{"formula": "O6Pb2SnZr", "sg": "No. 38", "case": "-3% equibiaxial strain in (100), other strain components zero", "xc": "DFT (PBEsol)", "average electron effective mass [mₑ]": 0.32}